Computed values

intermetallic BaPdZn₂ (space group R3̄m) (+2.4% biaxial strain in the (0001) plane) was studied in HSE06 hybrid DFT, where its theoretical bandgap energy equals 0.00 eV.
intermetallic Mg₃Pd₆Ag₂Au (space group C2/m) (+1.6% biaxial strain in the (001) plane) was studied in HSE06 hybrid DFT, where its theoretical bandgap energy equals 0.00 eV.